r2SCAN+rVV10 gives one Co adatom on strained Al(111) (εxx = εyy = +1.5%) (remark: the adatom is metastable, as it's lower once it enters or rearranges the surface; functionals disagree on its spin) a distance to the nearest Al atom (at its lowest site) of 2.32 Å, a height above the clean surface's outermost atom (at its lowest site) of 1.50 Å, a Bader charge (at its lowest site) of -1.45 e and a magnitude of its Hirshfeld spin moment (at its lowest site) of 1.83 μB.